Q: What does DFT (r2SCAN) give for CsCo3S4 (space group Ima2)?
A: The magnetic moment per atom is 0.0 μ_B/atom.

Task: estimate the DFT (r2SCAN) result for SrEuSn₂O₆ (space group Cmmm) (remark: the magnetic order is undecided).
Answer: magnetic moment per atom 0.7 μ_B/atom

Task: estimate the DFT (r2SCAN) result for fluorite-type CuAl₂.
Answer: magnetic moment per atom 0.0 μ_B/atom

Task: estimate the DFT (PBE) result for Cs₃AgSn₄ (space group Pmmn).
Answer: magnetic moment per atom 0.0 μ_B/atom

Task: estimate the DFT (r2SCAN) result for TiWNi₂Ir₄ (space group Amm2).
Answer: magnetic moment per atom 0.2 μ_B/atom

Task: estimate the DFT (PBE) result for Cs₂MnTe₂ (space group Ibam).
Answer: magnetic moment per atom 0.0 μ_B/atom

Q: What does r2SCAN+rVV10 give for NaOH (space group Amm2)?
A: The magnetic moment per atom is 0.0 μ_B/atom.

Task: estimate the DFT (r2SCAN) result for Na₂AgPO₄ (space group I-4).
Answer: magnetic moment per atom 0.0 μ_B/atom